Calculations on Cr2VB4 (#71) with r2SCAN meta-GGA yield a density of states within about 0.2 eV of the Fermi energy of 0.568 states/eV per atom.